Crystal  Symmetry  System  Functional  Remark  Result
the transition state of the gas-phase reaction Hf(CH3O)3Cp + HOSiH2OSiH2OH → Hf(OSiH2OSiH2OH)(CH3O)3 + CpH  -  singlet path; second reactant: a molecular model of a pair of neighbouring silanols; surface modeled: silica  ωB97X-D3(BJ)  another of the model's groups binds in the highest saddle, which may lie too low  imag. freq. (abs. value) 1247 cm^-1; hafnium–oxygen interatomic distance for the additional bond joining the reactants 2.39 Å; Mayer bond order (MBO) of the additional Hf–O bond linking the reactants 0.28; sum of Hirshfeld charges on the atoms of the first reactant 0.00 e
two H sitting in one O vacancy of amorphous Ga-Zn oxide having Ga:Zn = 1:5  -  sample of 7 electron-trapping sites, Fermi energy at the conduction band edge  DD-PBE0  a learned potential made the glass; not checked against measurements  site fraction with stable q = 0 100 %
fluorosilicate glass (SiOF) with 7% F (modelled as Si36F8O68)  -  reaction Si-O + HF → Si-F + H-O of one molecule with one Si-O bond, at one 1.63 Å bond picked for a low product, with the attacked Si bonded to 4 O, and the leaving O to 2 Si at an angle of 123° to the bond  rev-vdW-DF2 on r2SCAN+rVV10 geometries  not checked against measurements; the glass is a bond-switching model  energy of the pre-reaction complex relative to the gas-phase molecule and the bare glass -0.32 eV
solid Ba(C12H26O6)(hfac)2 (C12H26O6 has SMILES COCCOCCOCCOCCOCCOC)  -  molecular crystal, space group C2/c, 4 formula units per primitive cell  rev-vdW-DF2  this method missed its lab check on differences between like compounds; this functional's sublimation energies depend on the pseudopotentials  sublimation energy at 0 K without ZPE 160.3 kJ mol⁻¹; estimated sublimation enthalpy ΔH_sub at 298 K (static ΔE_sub − 2RT) 155.3 kJ mol⁻¹; energy required to separate the crystal into isolated molecules frozen at their crystal geometry 171.6 kJ mol⁻¹; energy change on relaxing an isolated molecule from its crystal geometry -11.3 kJ mol⁻¹
HF-mediated Si–N bond cleavage in the Si(NHSiH3)(OH)2-NHSiH3 cluster model of SiN_x in water  -  with 3 extra explicit water molecules and 1 M etchant, via an associative route  ωB97M-V/SMD//B3LYP-D4  this method missed its lab check  electronic energy of the reactant complex relative to the isolated reactants -30.9 kJ mol⁻¹; electronic energy of the first transition state (Si-F bond formation) relative to the separated reactants -15.3 kJ mol⁻¹; electronic energy of formation of the first intermediate (adduct) from the isolated reactants -82.7 kJ mol⁻¹; relative electronic energy of the second intermediate (adduct, separated reactants set to zero) -83.3 kJ mol⁻¹; ΔE_elec of the Si–N bond-breaking transition state TS2 vs. separated reactants -66.9 kJ mol⁻¹; electronic energy of the post-reactive complex measured from the reactants at infinite separation -87.2 kJ mol⁻¹
wurtzite AlN  P63mc  Be on Al's site  DFT-HSE06  not checked against measurements  spectral width of the emission at room temperature (e⁻ capture, initial q = 0) 0.70 eV
bare Ru(0001) surface  -  surface Ru atom (bonded to 9 Ru, and to N and Si of the adsorbate; level with the adsorbate-free surface's top heavy atom) beside reacted SiH3(NEt2) (split into C4H10NSi (on Ru) and 3 × H (on Ru)), adsorption density 0.99 nm⁻²  r2SCAN on r2SCAN+rVV10 geometries  other products may be lower  ground-state Bader charge of Ru 0.14 e; Bader charge on Ru in the core-hole state, including the charge of the hole -0.16 e
reaction cyclo[C(CH3)(SiH)CHCHCHCH]* → (MeCp)* + SiH* on Sc/Si-terminated ScSi(010) (axes c < a < b)  -  -  rev-vdW-DF2  this method missed its lab check; the program warned about an electronic state  activation energy from the adsorbed reactant 0.24 eV